{"compound": "LiCuIn4P2S4", "space_group": "#31", "method": "DFT (r2SCAN)", "remark": "doubtful", "direction-averaged hole mass m_h (harmonic mean) [m0]": 0.456}
{"compound": "Sr3Al2O6", "space_group": "I4/mmm", "method": "TASK", "direction-averaged hole mass m_h (harmonic mean) [m0]": 1.085}
{"compound": "TaNb3O10", "space_group": "#6", "method": "BLYP", "direction-averaged hole mass m_h (harmonic mean) [m0]": 5.046, "formation energy referenced to the Pbam phases of Ta2O5 and Nb2O5 [meV atom⁻¹]": 0.822}
{"compound": "Lu2S2Te", "space_group": "Immm", "method": "rev-vdW-DF2", "direction-averaged hole mass m_h (harmonic mean) [m0]": 0.300}
{"compound": "Sc2SiGeO7", "space_group": "#4", "method": "DFT (r2SCAN)", "direction-averaged hole mass m_h (harmonic mean) [m0]": 1.855, "formation energy referenced to the P21/c phases of Sc2Si2O7 and Sc2Ge2O7 [meV atom⁻¹]": 5.937}
{"compound": "SnHg3S4", "space_group": "I-42m", "method": "DFT-PBEsol", "remark": "doubtful", "direction-averaged hole mass m_h (harmonic mean) [m0]": 0.888}
{"compound": "HfSeH2", "space_group": "#166", "system": "sheet, 1 layer thick", "method": "rev-vdW-DF2", "direction-averaged hole mass m_h (harmonic mean) [m0]": 0.422}
{"compound": "Cd5SSe4", "space_group": "#8", "method": "DFT (r2SCAN)", "direction-averaged hole mass m_h (harmonic mean) [m0]": 0.263}
{"compound": "InAlS2", "space_group": "#46", "method": "mBEEF", "direction-averaged hole mass m_h (harmonic mean) [m0]": 0.648}
{"compound": "In2AlNP2", "space_group": "#44", "method": "LAK", "direction-averaged hole mass m_h (harmonic mean) [m0]": 0.270}
{"compound": "MoTe2", "space_group": "P-6m2", "system": "sheet, 1 layer", "method": "TASK", "direction-averaged hole mass m_h (harmonic mean) [m0]": 0.592}
{"compound": "Sc2AlN3", "space_group": "C2/m", "method": "DFT (r2SCAN)", "direction-averaged hole mass m_h (harmonic mean) [m0]": 0.434, "shear modulus (VRH average) [GPa]": 158.8, "E_Hill [GPa]": 385.8, "ν_H": 0.215, "isotropic aggregate V_P [km s⁻¹]": 10.15, "polycrystalline transverse sound velocity [km s⁻¹]": 6.119}
{"compound": "Na2TaNbO6", "space_group": "#146", "method": "DFT-PBEsol", "remark": "doubtful: two programs disagree under PBEsol", "direction-averaged hole mass m_h (harmonic mean) [m0]": 4.190}
{"compound": "Tl2O2ClBr", "space_group": "#25", "system": "sheet, 2 ML", "method": "rVV10", "remark": "doubtful", "direction-averaged hole mass m_h (harmonic mean) [m0]": 1.790}
{"compound": "β-diarsenic tritelluride", "space_group": "#166", "system": "sheet, 1 layer thick", "method": "DFT (LDA)", "direction-averaged hole mass m_h (harmonic mean) [m0]": 0.211}
{"compound": "CaPb2SnTeS3", "space_group": "#6", "method": "DFT (r2SCAN)", "direction-averaged hole mass m_h (harmonic mean) [m0]": 0.109, "shear modulus (VRH average) [GPa]": 21.54, "E_Hill [GPa]": 55.16, "formation energy referenced to the P2/m phases of CaPb2SnTe4 and CaPb2SnS4 [meV atom⁻¹]": 20.96, "ν_H": 0.280, "isotropic aggregate V_P [km s⁻¹]": 3.450}
{"compound": "Na2LaYTeS3", "space_group": "Pm", "method": "optB88-vdW", "remark": "doubtful", "direction-averaged hole mass m_h (harmonic mean) [m0]": 0.646}
{"compound": "Pb2CdS3", "space_group": "#44", "method": "DFT-PBEsol", "remark": "doubtful", "direction-averaged hole mass m_h (harmonic mean) [m0]": 0.425}
{"compound": "Sr2SiGeH12", "space_group": "#166", "method": "DFT (r2SCAN)", "remark": "doubtful", "direction-averaged hole mass m_h (harmonic mean) [m0]": 0.773}
{"compound": "Mg2SnSiAs4", "space_group": "#82", "method": "MGGAC", "direction-averaged hole mass m_h (harmonic mean) [m0]": 0.387}
{"compound": "BeZnS2", "space_group": "#31", "method": "DFT (r2SCAN)", "remark": "doubtful", "direction-averaged hole mass m_h (harmonic mean) [m0]": 0.733}
{"compound": "InSiTe3", "space_group": "#162", "system": "sheet, 3 ML", "method": "GAM", "direction-averaged hole mass m_h (harmonic mean) [m0]": 0.327}
{"compound": "NaAgIn2Te4", "space_group": "#121", "method": "LMBJ", "direction-averaged hole mass m_h (harmonic mean) [m0]": 0.461}
{"compound": "Zn2As2O7", "space_group": "P-1", "method": "DFT (r2SCAN)", "direction-averaged hole mass m_h (harmonic mean) [m0]": 2.126}
{"compound": "La2FeAlO6", "space_group": "I4/m", "method": "DFT (r2SCAN)", "remark": "not the ground state", "direction-averaged hole mass m_h (harmonic mean) [m0]": 1.542, "largest local magnetic moment (spin contribution) [μ_B]": 4.037}
{"compound": "Hg2ZnCd3S2Se4", "space_group": "#1", "method": "DFT (r2SCAN)", "direction-averaged hole mass m_h (harmonic mean) [m0]": 0.199, "shear modulus (VRH average) [GPa]": 17.04, "E_Hill [GPa]": 46.40, "formation energy referenced to the Cm phases of HgZn2SSe2 and HgCd2SSe2 [meV atom⁻¹]": 2.687, "ν_H": 0.361, "isotropic aggregate V_P [km s⁻¹]": 3.580}
{"compound": "In2AlGaO6", "space_group": "Cm", "method": "rev-vdW-DF2", "remark": "doubtful", "direction-averaged hole mass m_h (harmonic mean) [m0]": 1.629}
{"compound": "Na8Mo2N4S3O", "space_group": "#1", "method": "DFT-PBEsol", "remark": "doubtful", "direction-averaged hole mass m_h (harmonic mean) [m0]": 4.729}
{"compound": "InGa4P5", "space_group": "#160", "method": "DFT (LDA)", "direction-averaged hole mass m_h (harmonic mean) [m0]": 0.209}
{"compound": "Sr4SiGe3F4", "space_group": "#6", "method": "DFT-PBEsol", "direction-averaged hole mass m_h (harmonic mean) [m0]": 1.014, "formation energy referenced to the R-3m phases of SrGeF and SrSiF [meV atom⁻¹]": 2.684}
{"compound": "Be3HgTeS3", "space_group": "#160", "method": "DFT (r2SCAN)", "direction-averaged hole mass m_h (harmonic mean) [m0]": 0.348, "shear modulus (VRH average) [GPa]": 35.59, "E_Hill [GPa]": 91.67, "formation energy referenced to the P-43m phases of Be3HgTe4 and Be3HgS4 [meV atom⁻¹]": 63.38, "ν_H": 0.288, "isotropic aggregate V_P [km s⁻¹]": 4.928}
{"compound": "YGa3Cu4O8", "space_group": "C2/m", "method": "DFT (r2SCAN)", "remark": "doubtful", "direction-averaged hole mass m_h (harmonic mean) [m0]": 3.594}